Computed values

compound & symmetry & case & expt. & theory & result \\
\hline
Ge$_2$SnSiO$_8$ & Immm, #71 & -2.4% (010) biaxial strain & - & PBEsol & unit-cell edge length a 5.709 Å; length of lattice vector b 6.318 Å; lattice parameter c 6.234 Å; ρ$_{calc}$ 6.204 g/cc; mean distance to the closest neighbouring atom 1.824 Å; minimum first-shell distance around Sn 1.954 Å \\
Hf$_2$TiO$_6$ & I4/mmm, #139 & under 8 GPa & - & PBEsol & unit-cell edge length a 3.467 Å; lattice parameter c 14.71 Å; ρ$_{calc}$ 9.410 g/cc; mean distance to the closest neighbouring atom 2.114 Å; minimum first-shell distance around Ti 2.095 Å; first-shell Ti bond distance (max.) 2.095 Å \\
ZrTiSi$_4$ & C2/m, #12 & -0.5% (010) biaxial strain & - & r²SCAN & unit-cell edge length a 14.19 Å; length of lattice vector b 3.628 Å; lattice parameter c 7.195 Å; ρ$_{calc}$ 4.510 g/cc; mean distance to the closest neighbouring atom 2.511 Å; minimum first-shell distance around Si 2.330 Å \\
K$_5$AgTe$_3$ & P$\bar{6}$2m, #189 & - & - & PBEsol & unit-cell edge length a 9.351 Å; lattice parameter c 4.988 Å; ρ$_{calc}$ 3.017 g/cc; mean distance to the closest neighbouring atom 3.111 Å; minimum first-shell distance around K 3.325 Å; first-shell K bond distance (max.) 3.595 Å \\
FeNiN & P4/mmm, #123 & +1% (001) biaxial strain & unstrained FeNiN (filled-up AuCu I type (tP3), P4/mmm): a = 2.83, c = 3.713 Å & PBE & unit-cell edge length a 2.833 Å; lattice parameter c 3.706 Å; ρ$_{calc}$ 7.175 g/cc; mean distance to the closest neighbouring atom 1.903 Å; minimum first-shell distance around Ni 1.853 Å; first-shell Ni bond distance (max.) 1.853 Å \\
Na$_4$Li$_3$Mn$_5$O$_{12}$ & C2/m, #12 & - & - & PBE+U & unit-cell edge length a 5.210 Å; length of lattice vector b 9.085 Å; lattice parameter c 10.61 Å; angle β between the conventional lattice vectors a and c 101.4 deg \\
NaTi$_4$Ni$_3$O$_{12}$ & Im$\bar{3}$, #204 & - & - & PBE+U & unit-cell edge length a 7.457 Å \\
CrFeO$_3$ & R3c, #161 & -1% (0001) biaxial strain & unstrained CrFeO3 (R-3c): density = 5 g/cm³ & PBE & unit-cell edge length a 4.967 Å; lattice parameter c 13.75 Å; ρ$_{calc}$ 5.285 g/cc; mean distance to the closest neighbouring atom 1.940 Å; minimum first-shell distance around Fe 1.941 Å; first-shell Fe bond distance (max.) 2.143 Å \\